First-principles data

gas-phase reaction AlH2(C2H5) + H2 → AlH3 + C2H6
functional: ωB97X-D3(BJ)
Al-C distance (reacting bond in the first reactant): 1.95 Å
Al-C Mayer bond order (reacting bond in the first reactant): 1.03
Hirshfeld charge on the Al in the first reactant: 0.51 e
H-H distance (reacting bond in the second reactant): 0.76 Å
H-H Mayer bond order (reacting bond in the second reactant): 1.00

an intermediate of the gas-phase ligand exchange Sc(Me-amd)Cp2 + AlCl3 → Sc(Me-amd)CpCl + AlCpCl2, singlet, with both the old and the new bonds; Me-amd: N,N'-dimethylacetamidinate
functional: ωB97X-D3(BJ)
Al-C distance (bond that the reaction forms): 2.03 Å
Al-C Mayer bond order (bond that the reaction forms): 0.98

gas-phase silylation TS for Al(CH3)2Cl + Si2Cl6 → Al(SiCl3)(CH3)Cl + SiCl3CH3, singlet path
functional: ωB97X-D3(BJ)
Al-C distance (breaking bond): 2.05 Å
Al-C Mayer bond order (breaking bond): 0.68
Si-Si distance (breaking bond): 2.34 Å
Si-Si Mayer bond order (breaking bond): 0.89
Al-Si distance (forming bond): 3.35 Å
Al-Si Mayer bond order (forming bond): 0.00

gas-phase TS for protolytic formation of AlCl3 from Al(CH3)Cl2 and HCl with release of CH4, singlet path
functional: ωB97X-D3(BJ)
Al-C distance (breaking bond): 2.01 Å
Al-C Mayer bond order (breaking bond): 0.86
H-Cl distance (breaking bond): 1.44 Å
H-Cl Mayer bond order (breaking bond): 0.60
Al-Cl distance (forming bond): 2.36 Å
Al-Cl Mayer bond order (forming bond): 0.59